First-principles data

r2SCAN+rVV10 gives WOCl4 [I4] (remark: doubtful: two programs disagree under rev-vdW-DF2) an elastic stiffness coefficient c$_{33}$ of 84.03 GPa.
GGA-PBEsol predicts that ditungsten nitride (W$_2$N) [No. 162] (same cell size and shape as Cr$_2$N) has an elastic stiffness coefficient c$_{33}$ of 1220 GPa, an elastic stiffness coefficient c$_{44}$ of 432.5 GPa, a Poisson's ratio (Voigt–Reuss–Hill average) of 0.367, a longitudinal wave velocity of the polycrystalline aggregate of 7.841 km/s, a transverse wave speed c$_T$ in a polycrystalline solid of 3.595 km/s and a Debye characteristic temperature from elastic data of 572.8 K.
GGA-PBEsol predicts that NaSc2AsO6 [R3, no. 146] has an elastic stiffness coefficient c$_{33}$ of 194.0 GPa, an elastic stiffness coefficient c$_{44}$ of 62.77 GPa, a Poisson's ratio (Voigt–Reuss–Hill average) of 0.283, a longitudinal wave velocity of the polycrystalline aggregate of 7.234 km/s, a transverse wave speed c$_T$ in a polycrystalline solid of 3.979 km/s and a Debye characteristic temperature from elastic data of 587.5 K.
GGA-PBEsol predicts that ordered Al$_{0.5}$Ga$_{0.5}$N [No. 164] has an elastic stiffness coefficient c$_{33}$ of 592.6 GPa, an elastic stiffness coefficient c$_{44}$ of 156.8 GPa, a Poisson's ratio (Voigt–Reuss–Hill average) of 0.204, a longitudinal wave velocity of the polycrystalline aggregate of 9.165 km/s, a transverse wave speed c$_T$ in a polycrystalline solid of 5.587 km/s and a Debye characteristic temperature from elastic data of 888.3 K.